At the rev-vdW-DF2 level, the reaction Al(CH2CHCH2)I2* → AlI2* + CH2CHCH2* on Al/Ir-terminated IrAl(110) shows a length of the breaking Al-C bond in the transition state of 3.97 Å, an abs(ν_imag) at the TS, rigid slab of 52 cm⁻¹, a net Bader charge of the adsorbate at the transition state of 0.50 e and a zero-point energy correction to the forward activation energy of -0.01 eV. At the r2SCAN+rVV10 level, the reaction [C4H9O3P]H* + MoOCl4 → [C4H9O3P]MoOCl3* + HCl at a full inhibitor layer of butylphosphonic acid (bound by BuPO3H2 + OH* → PC4H10O3* + H2O; 5.4 per nm²), less one molecule per cell, on a-Al2O3 with an OH site density of 7.2 sites/nm² (lateral cell area: 1.11 nm²) (remark: not checked against measurements; one patch of a glass that a learned potential made; the reference layer relaxed to a lower form; the slab has a lower form) shows an apparent barrier (transition state vs. separated reactants) of 0.27 eV and an activation barrier from the adsorbed state of 1.27 eV. According to r2SCAN+rVV10 with PBEsol's Born charges and ε∞, anatase TiO2 co-doped with 1 La and 1 Ta on Ti sites per 16 formula units (lowest-energy configuration found, relaxed to zero stress, space group C2, parent anatase axes with a ≤ b, single domain at 0 K and constant strain) (remark: this method missed its lab check; the cell is polar, so this may be a frozen ferroelectric's response) has an effective dielectric constant along the b axis over a ±1 MV/cm field range of 40.6, a change in b-axis polarization from 0 to 1 MV/cm, for the stiffer sign of the field of 3.46 μC/cm², a volumetric capacitive energy density at 1 MV cm⁻¹ along b, for the field sign giving the smaller induced polarization of 1.73 J/cm³, an induced dipole moment per unit volume at 1 MV/cm along the dielectrically softer sense of b of 3.55 μC/cm² and a volumetric capacitive energy density at 1 MV cm⁻¹ along b, for the field sign giving the larger induced polarization of 1.77 J/cm³. According to DD-r2SCAN, the Ni_Si defect in 3C-SiC (space group #216) (energetically preferred configuration in each charge state) (remark: not checked against measurements) has a lowest eigenvalue of the elastic dipole tensor in charge state +1, with the Fermi level at the VBM (positive for lattice expansion) of -1.7 eV, an intermediate principal value of the force dipole tensor (elastic dipole, positive for dilation of the crystal) in the +1 charge state, EF at the valence band top of -1.7 eV and a maximum eigenvalue of the elastic dipole tensor Pij for q = +1 and EF = E_VBM (positive = expansive) of 6.4 eV. At the r2SCAN level, an O atom (bonded to 2 In and 1 Ga; to 3 In and 1 Ga without the defect; 2.44 Å from the defect) at an O vacancy (charge +2; the missing O was bonded to 4 In; nearest metals In at 2.1 Å, In at 2.2 Å, In at 2.5 Å, In at 2.7 Å and Ga at 3.7 Å) in a-InGaO (In:Ga = 1:1) (remark: not checked against measurements; a learned potential made the glass; without the cell's charged background, about 0.2 eV higher per unit of positive charge; with the core hole its sign may differ) shows an initial-state chemical shift of the O 1s binding energy from its mean in the defect-free film of -0.09 eV and an O 1s BE shift (initial state only, same atom, defective minus pristine) of -0.07 eV. According to vdW-DF2, AlMeCl2 adsorbed on Ir(111), with a quarter layer of O in fcc hollows (2×2) (coverage 0.98 × 10¹⁴ cm⁻², molecular state) (remark: not checked against measurements; counts from the monomer, though the vapour can be largely dimers; at best metastable, as a reacted form is lower in r2SCAN+rVV10) has an E_ads (negative for stable adsorption) of -1.57 eV. According to r2SCAN+rVV10, the reaction O-H* + RuO4 → O-RuO3(OH)* on a-HfO2 with an OH site density of 6.7 sites/nm² (lateral cell area: 1.19 nm²) (remark: one patch of a glass that a learned potential made) has an interatomic distance across the newly formed H–O bond in the relaxed product of 0.97 Å and an interatomic distance across the newly formed Ru–O bond in the relaxed product of 1.86 Å. According to r2SCAN+rVV10, substitutional Al_Hf defect at the (010) 180° domain wall of Pca2_1 HfO2 (opposite tetragonal-mode signs in the two domains, no polar-layer offset (locally Pbca), q = -1, defect at nonpolar parent coordinates (0, 0, 0), 53 Å² of DW per defect, DW motion with O crossing the cation plane) (remark: not checked against measurements) has a domain-wall propagation barrier in the absence of the defect, at equal wall area of 0.826 eV. At the rev-vdW-DF2 level, the decomposition CO2* → CO* + O* over MnP-structured RhSi (011), Si termination, axes b < a < c (remark: not checked against measurements) shows a reaction energy at infinite separation of the adsorbed species of 0.40 eV. According to r2SCAN+rVV10, the tetragonal polymorph of HfO2 (P42/nmc) with 12.5% of its cation sites taken by Y and 12.5% by Ta (σ = 0, single SQS configuration, Hf24Y4Ta4O64) has an effective coordination number of yttrium of 7.8, an average first-shell bond length of Y of 2.313 Å, an effective coordination number of hafnium of 6.8, an average first-shell bond length of Hf of 2.141 Å, an effective coordination number of tantalum of 5.0 and an average first-shell bond length of Ta of 1.956 Å. According to PBE0-D3(BJ)/SMD//B3LYP-D4, the aqueous cleavage of the Ge-O bond of GeH(GeH3)2-OH (a cluster model of germanium) by HF with H3O⁺ (with 3 extra water molecules treated explicitly, 1 mol L⁻¹ preassembled etchant, via an associative pathway) (remark: this method missed its lab check; rough, as its top isn't a saddle) has a maximum Gibbs energy rise from the reactants or any minimum to a later transition state at 25 °C of 17.8 kJ mol⁻¹ and a lg(k/s⁻¹) per bond from Eyring theory at 25 °C and c(preassociated etchant) = 1 mol/L of 9.7. At the HSE06 + Boltzmann transport with a constant relaxation time level, Heusler Pd2LiGe (DFT-r2SCAN optimised crystal structure) (remark: the same calculation in r2SCAN missed its lab check on Hall coefficients for a constant mean free path; the lattice has imaginary phonons at 295 K in one or more functionals) shows a low-field Hall coefficient R0 at T = 295 K of 0.309 ×10⁻¹⁰ m³/C. According to rev-vdW-DF2, nitrogen substituting for selenium in a free-standing 2H Janus MoSSe single layer (remark: such values missed their lab check) has a transition level ε(+/0) measured from the VBM of -0.10 eV, a transition level ε(+/0) measured down from the CBM of 1.72 eV, a defect level ε(+1/0) with respect to the vacuum level of -5.96 eV, a transition level ε(0/−) measured from the VBM of 0.79 eV, a transition level ε(0/−) measured down from the CBM of 0.83 eV and a defect level ε(0/-1) with respect to the vacuum level of -5.07 eV. At the DD-PBE0 on HSE06 geometries level, C on N's site next to interstitial O in β-Si3N4 (space group P63/m) (charge +2, spin 1/2, on the N site with 3 Si at a mean 1.73 Å, about C1 symmetry, nucleus: Si with 4 N at 1.70 to 1.92 Å, 2.75 Å from the atom with the most spin) (remark: the isotropic part lacks core polarization) shows a ²⁹Si isotropic hf coupling (Axx + Ayy + Azz)/3 of -59.3 MHz and an anisotropic ²⁹Si hyperfine constant b (A∥ = a + 2b) of -3.55 MHz. According to r2SCAN, N on Al's site in wurtzite AlN (space group P63mc) (net spin 0 μB at charge 0 and 1 μB at charge -1, in a metastable form at charge 0) (remark: a lower electronic state was found; such energies were too low in their lab check) has a vertical PL energy, conduction band electron captured by the defect at q = 0 of 2.06 eV, a vertical optical transition energy for electron ionization at q = -1 of 3.89 eV, a vertical luminescence energy for valence-band hole capture, initial defect charge -1 of 1.02 eV and an optical ionization energy (vertical) for hole detrapping from charge 0 of 2.85 eV. According to harmonic transition-state theory on rev-vdW-DF2, the splitting of surface-bound TaH into adsorbed tantalum and hydrogen atoms on Si-terminated TaSi2(10-12) (remark: this method missed its lab check on barriers) has a log10 of the reverse reaction rate per site in s⁻¹ at unit coverages and 300 °C of 10.7.